First-principles data

compound & system & theory & remark & maximum zone-center optical frequency ω_max for the 40-atom cell excluding LO-TO splitting [cm-1] \\
\hline
8-formula-unit SrTiO3 perovskite supercell with 4 Ca substituted for Sr & single quasirandom cell, (111) film, biaxial strain ε_∥ = -2%, SG P1 & PBEsol & not checked against measurements & 834 \\